Computed values

ordered Na₀.₅Li₀.₅ScTe₂ [I4̄, no. 82], on the lattice of NaLiGa2Te4 by PBEsol => lowest Γ-point phonon frequency excluding acoustic modes (imaginary reported as negative) 21.80 cm⁻¹